DFT results

| formula | space group | case | theory | result |
|---|---|---|---|---|
| Hf3ZrO8 | P1 | +1.5% shear strain between [010] and [001] | r²SCAN | energy relative to the unstrained cell 0.866 meV/atom; shear stress 1.521 GPa |
| Mg2Cd2SeTe3 | Cm | uniaxial strain ∥ [001]: +0.8% | r²SCAN | energy relative to the unstrained cell 0.223 meV/atom; uniaxial stress, positive in tension 0.312 GPa |
| Al2NP | R3m | -0.8% uniaxial strain along [1-100] | r²SCAN | energy relative to the unstrained cell 0.511 meV/atom; uniaxial stress, positive in tension -1.393 GPa |
| 4H-SiC | - | +0.75% (0001) biaxial strain | GGA-PBE | energy relative to the unstrained cell 2.086 meV/atom; mean in-plane stress, positive in tension 4.243 GPa |
| ordered Ge0.7Si0.3 | R3m | +1% (11-20) biaxial strain | GFN1-xTB (tight binding) | energy relative to the unstrained cell 2.047 meV/atom; mean in-plane stress, positive in tension 1.359 GPa |
| ordered Ge0.5Sn0.5O2 | P21/c | +1.6% (001) biaxial strain | r²SCAN | energy relative to the unstrained cell 5.984 meV/atom; mean in-plane stress, positive in tension 5.441 GPa |
| gahnite (ZnAl2O4) | - | -1.2% (001) biaxial strain | SevenNet-0 (machine-learned potential) | energy relative to the unstrained cell 2.167 meV/atom; mean in-plane stress, positive in tension -2.993 GPa |
| scandium indium gallium oxide (ScInGa2O6) | P3m1 | +0.5% (0001) biaxial strain | GGA-PBEsol | energy relative to the unstrained cell 0.700 meV/atom; mean in-plane stress, positive in tension 1.851 GPa |
| intermetallic Li3Bi | P63/mmc | uniaxial strain ∥ [11-20]: +1.6% | GGA-PBEsol | energy relative to the unstrained cell 0.830 meV/atom; uniaxial stress, positive in tension 0.995 GPa |
| La2SSe2 | P-6m2 | -1.2% biaxial strain in the (10-10) plane | GGA-PBE | energy relative to the unstrained cell 2.149 meV/atom; mean in-plane stress, positive in tension -0.809 GPa |
| monoclinic BaBiO3 | C2/m | uniaxial strain ∥ [010]: +0.5% | PET-OMAD-S (machine-learned potential) | energy relative to the unstrained cell 0.154 meV/atom; uniaxial stress, positive in tension 0.615 GPa |
| scandium tantalum oxide (ScTaO4) | Cmmm | -0.8% (001) biaxial strain | MACE-MPA-0+D3(BJ) (machine-learned potential) | energy relative to the unstrained cell 1.761 meV/atom; mean in-plane stress, positive in tension -2.981 GPa |